Calculated properties

La2ScInO6 (P21/c), +2.4% biaxial strain in the (001) plane
functional: DFT (PBEsol)
calculated bandgap: 4.02 eV

trigonal Zn2SeTe (No. 156)
functional: HSE06@PBE
calculated bandgap: 1.21 eV
measured: ZnSe0.5Te0.5 (alloy, F-43m): band gap = 2.3 eV

HfZrSe4 (P-4m2)
functional: HSE06@PBE
calculated bandgap: 1.11 eV

cubic AlLaO3 (No. 221), -2% uniaxial strain along [110]
functional: HSE06@PBE
calculated bandgap: 4.92 eV
measured: unstrained AlLaO3 (perovskite): band gap = 5.6 eV (d-state bandgap)